First-principles data

With r2SCAN+rVV10, we obtain for the etch step (*N)2(*NH)SiBr + HCl(g) → (*N)2(*NH)SiCl + HBr(g) (HCl replacing Br) on (0001)-oriented β-Si3N4 covered by NH2 and NH species at respective areal densities of 6.0 and 6.0 per nm² (1.50 nm² surface cell) a new Si-Cl bond length in the product of 2.10 angstrom. Calculations on the etch step (*NH)(*O)2SiF + HCl(g) → (*NH)(*O)SiClF + *OH (HCl breaking the Si-O back bond; NH in place of one of the site's O neighbours) on α-cristobalite SiO2(101) surface with 4.9 single silanols/nm² (1.63 nm² surface cell) with r2SCAN+rVV10 yield a new Si-Cl bond length in the product of 2.06 angstrom and a new O-H bond length in the product of 0.98 angstrom.